Computed values

compound; system; functional; remark; additional specific resistance due to the solute [fΩ m²]; RA product [fΩ m²]; electron reflection coefficient R (mean) [%]; Landauer–Büttiker conductance per unit area [×10¹⁵ S/m²]
C at the symmetric tilt GB in hcp Ru with boundary plane (10-13) and tilt axis [1-210]; interstitial dopant, areal concentration 1.5×10¹⁸ m⁻²; LAK + Landauer transport; "the same calculation in r2SCAN missed its lab check on pure metals' clean boundaries; may not be converged"; 0.008; 0.327; 36.6; 1.122